Calculated properties

Compound	Space group	System	Method	Result
cubic LaCu₄Ga	No. 216	nickel incorporated on the copper sublattice, 1 out of 16	LDA	calculated energy separation between the highest filled and lowest empty states 0.000 eV
laitakarite (Bi₄Se₃)	No. 166	silicon incorporated on the bismuth sublattice (3-fold site), 1 out of 16	HSE06	calculated energy separation between the highest filled and lowest empty states 0.000 eV
rhombohedral Zn₇S₄Te₃	No. 160	neutral sulfur monovacancy (site 2 of 4), cell size N_atoms = 42	PBEsol	calculated energy separation between the highest filled and lowest empty states 0.141 eV
MgAl2O4	Cmcm	V substituting for Al, 1 in 12	PBEsol	calculated energy separation between the highest filled and lowest empty states 0.106 eV
triclinic Sn₅Ge₂Si₉	No. 1	-	r²SCANh	calculated energy separation between the highest filled and lowest empty states 0.025 eV
trigonal GaAl₅N₃P₃	No. 156	silicon incorporated on the gallium sublattice, 1 out of 4	r2SCAN	calculated energy separation between the highest filled and lowest empty states 0.000 eV
tetragonal Bi₂OS₂	No. 129	carbon incorporated on the sulfur sublattice (4-fold site), C doping level: 12.5%	DSH	calculated energy separation between the highest filled and lowest empty states 0.000 eV
cubic platinum pernitride	No. 205	tungsten incorporated on the platinum sublattice, 1 out of 8	HSE06	calculated energy separation between the highest filled and lowest empty states 0.000 eV; total magnetization of the cell 2 Bohr magnetons; largest single-site spin moment (m_max) 1.623 Bohr magnetons
orthorhombic potassium niobate	-	nitrogen incorporated on the oxygen sublattice (5-fold site), 1 out of 24	HSEsol	calculated energy separation between the highest filled and lowest empty states 1.694 eV; total magnetization of the cell 1 Bohr magnetons; largest single-site spin moment (m_max) 0.685 Bohr magnetons
rhombohedral Cd₂Zn₃O₅	No. 166	indium incorporated on the cadmium sublattice, 1 out of 8	LDA	calculated energy separation between the highest filled and lowest empty states 0.000 eV
In5GaAs5Sb	Cm	neutral Li interstitial, 36-atom cell	r²SCAN+rVV10	calculated energy separation between the highest filled and lowest empty states 0.000 eV
tetragonal mercury sulfide	No. 136	gold incorporated on the mercury sublattice, 1 out of 16	vdW-DF-C09	calculated energy separation between the highest filled and lowest empty states 0.000 eV
scheelite-type scandium vanadate	-	copper incorporated on the vanadium sublattice, 1 out of 10	PBEsol	calculated energy separation between the highest filled and lowest empty states 0.216 eV
monoclinic ZrVO₄F	No. 12	hafnium incorporated on the vanadium sublattice, 1 out of 4	r2SCAN	calculated energy separation between the highest filled and lowest empty states 1.041 eV
HgZn2SSe2	P3m1	neutral Hg-on-Zn antisite (next to 3 S and 1 Se), 24-atom cell	vdW-DF3-opt2	calculated energy separation between the highest filled and lowest empty states 0.000 eV
Sn2TiO4	P42/mbc	H substituting for O (next to 1 Sn and 2 Ti), 1 in 16	ωB97X	calculated energy separation between the highest filled and lowest empty states 6.550 eV; total magnetization of the cell 1 Bohr magnetons; largest single-site spin moment (m_max) 0.451 Bohr magnetons